{"compound": "trigonal SnVS2Se2", "space_group": "#156", "method": "DFT (LDA)", "remark": "doubtful: it includes the strain energy of another functional's geometry", "formation energy [eV per atom]": -0.53}
{"compound": "trigonal ordered Hg0.5Zn0.5S", "space_group": "#156", "method": "DFT-PBE", "formation energy [eV per atom]": -0.48}
{"compound": "rhombohedral Au3Ca2Sb3O8", "space_group": "#155", "method": "SevenNet-l3i5 (machine-learned potential)", "formation energy [eV per atom]": -1.00}
{"compound": "tetragonal ordered Sn0.5Ge0.5O", "space_group": "#129", "method": "DFT (LDA)", "remark": "doubtful: it includes the strain energy of another functional's geometry", "formation energy [eV per atom]": -1.40}
{"compound": "monoclinic Al4ISe2S", "space_group": "#8", "method": "DFT-PBE", "formation energy [eV per atom]": -0.34}
{"compound": "trigonal Pb9Sn4Si3", "space_group": "#156", "method": "DFT-PBEsol", "formation energy [eV per atom]": 0.35}
{"compound": "Y5Al3N8", "space_group": "C2/m", "method": "PET-OMat-S (machine-learned potential)", "formation energy [eV per atom]": -1.35}
{"compound": "tetragonal HfFe2BaO6", "space_group": "#123", "method": "DFT-PBE", "formation energy [eV per atom]": -1.89}
{"compound": "Ti4S3Se5", "space_group": "P3m1", "method": "DFT-PBE", "remark": "doubtful: it includes the strain energy of another functional's geometry", "formation energy [eV per atom]": -1.18}
{"compound": "orthorhombic IrS2", "space_group": "#58", "method": "MACE-MPA-0 (machine-learned potential)", "formation energy [eV per atom]": -0.32, "expt.": "IrS2 (Pnma): formation enthalpy -133 kJ/mol (298 K)"}
{"compound": "trigonal Ga2InN3", "space_group": "#156", "method": "DFT (LDA)", "remark": "doubtful", "formation energy [eV per atom]": -0.49}
{"compound": "thiospinel Co2FeS4", "method": "MACE-MPA-0 (machine-learned potential)", "formation energy [eV per atom]": -0.43}
{"compound": "gamma-FeTiH2", "space_group": "#65", "system": "P2/m symmetry prior to optimization", "method": "DFT-PBE", "remark": "not the ground state", "formation energy [eV per atom]": -0.28}
{"compound": "tetragonal FeNi", "space_group": "#129", "system": "initial space group Cmme", "method": "PET-OMat-S (machine-learned potential)", "formation energy [eV per atom]": -0.02}
{"compound": "NaCuO", "space_group": "I4/mmm", "method": "DFT-PBEsol", "formation energy [eV per atom]": -1.00}
{"compound": "GeSc2Te4", "space_group": "I-4m2", "method": "DFT-PBEsol", "formation energy [eV per atom]": -0.81}
{"compound": "hexagonal Pb2V", "space_group": "#180", "method": "MACE-MPA-0 (machine-learned potential)", "formation energy [eV per atom]": 0.54}
{"compound": "tetragonal TaLaO4", "space_group": "#115", "method": "DFT-r2SCAN", "formation energy [eV per atom]": -3.15}
{"compound": "MgAg4Sb2", "space_group": "R-3m", "method": "DFT-PBE", "formation energy [eV per atom]": -0.04}
{"compound": "orthorhombic CoPdGe2", "space_group": "#31", "method": "MACE-MPA-0 (machine-learned potential)", "formation energy [eV per atom]": -0.29}
{"compound": "trigonal Mo2W2S5Se3", "space_group": "#156", "method": "SevenNet-l3i5 (machine-learned potential)", "remark": "doubtful: it includes the strain energy of another functional's geometry", "formation energy [eV per atom]": -0.73}
{"compound": "orthorhombic ordered Nb0.5Ta0.5Si", "space_group": "#25", "method": "DFT-PBEsol", "formation energy [eV per atom]": -0.39}
{"compound": "rhombohedral Al7P3As2Sb2", "space_group": "#160", "method": "SevenNet-0 (machine-learned potential)", "formation energy [eV per atom]": -0.43}
{"compound": "hexagonal ScMg4Ca", "space_group": "#187", "method": "DFT-PBEsol", "formation energy [eV per atom]": -0.02}
{"compound": "NbS2", "system": "sheet", "method": "DFT-PBEsol", "formation energy [eV per atom]": -1.11}
{"compound": "rhombohedral Sc2InLaO6", "space_group": "#146", "method": "RPBE", "formation energy [eV per atom]": -2.81}
{"compound": "tetragonal Pt5W2Ta3", "space_group": "#123", "method": "revTPSS", "remark": "doubtful: it includes the strain energy of another functional's geometry", "formation energy [eV per atom]": -0.44}
{"compound": "tetragonal MoRuHfN3", "space_group": "#107", "method": "revTPSS", "remark": "doubtful: it includes the strain energy of another functional's geometry", "formation energy [eV per atom]": -0.44}
{"compound": "CuScO2", "space_group": "P-6m2", "method": "DFT-r2SCAN", "remark": "doubtful: it includes the strain energy of another functional's geometry", "formation energy [eV per atom]": -2.23}
{"compound": "trigonal ordered In0.5Ga0.5P", "space_group": "#156", "method": "PW91", "formation energy [eV per atom]": -0.30}
{"compound": "TiMoRu2", "space_group": "P4/mmm", "method": "DFT-PBE", "formation energy [eV per atom]": -0.27}
{"compound": "YPS4", "space_group": "I-4", "method": "DFT (LDA)", "formation energy [eV per atom]": -1.02}